hcp nickel (space group P6₃/mmc, No. 194); DFT (LDA); magnetization M 0.62 μB/atom [measured: Ni (Fm-3m): saturation moment per atom 0.6 μB (bulk)]
MnBi₂Se₂Te₂, nanosheet; vdW-DF2; magnetization M 0.71 μB/atom
VHfCN (space group P4/mmm, No. 123), (001) biaxial strain, ε_∥ = +2%, ε_⊥ = 0; DFT-PBE (remark: doubtful); magnetization M 0.13 μB/atom
Hf₂Nb₂CrN₅ (space group I4/mmm, No. 139), (001) biaxial strain, ε_∥ = +2.4%, ε_⊥ = 0; DFT (r2SCAN); magnetization M 0.20 μB/atom
FeCo₂Pd (space group P4mm, No. 99), (110) plane strained biaxially by +3.6%; DFT (r2SCAN); magnetization M 1.80 μB/atom
CsCl-type iron monoaluminide, uniaxially strained by -1% along [001]; DFT (LDA); magnetization M 0.33 μB/atom
Cr₄PtC₂P (space group Ibam, No. 72); DFT-PBE; magnetization M 0.00 μB/atom
K2LiMnF6 (space group Fm-3m); DFT-PBEsol; magnetization M 0.40 μB/atom
Ba₂HgFeS₄ (space group P4/mmm, No. 123), (110) biaxial strain, ε_∥ = +1%, ε_⊥ = 0; DFT-PBE; magnetization M 0.40 μB/atom
cubic perovskite potassium nickel trifluoride, uniaxially strained by -1.2% along [110]; PBE+U; magnetization M 0.00 μB/atom
FeIn2S4 (space group Fd-3m), +2.4% uniaxial strain along [001]; DFT-PBEsol; magnetization M 0.57 μB/atom
Heusler MnNi₂Ge (space group Fm3̄m, No. 225), +3% [001] uniaxial strain, lateral dimensions fixed; optB88-vdW; magnetization M 0.95 μB/atom
Ba₃IrCr₂O₉ (space group P6₃/mmc, No. 194); DFT (r2SCAN); magnetization M 0.00 μB/atom
MnCoPdNi (space group Pmm2, No. 25), (010) plane strained biaxially by +2%; WC; magnetization M 1.55 μB/atom
MoFeSn (space group P6₃/mmc, No. 194), (0001) plane strained biaxially by -1%; SCAN; magnetization M 0.00 μB/atom
FeCo2NiB4 (space group Pm), at 4 GPa; DFT (LDA); magnetization M 0.00 μB/atom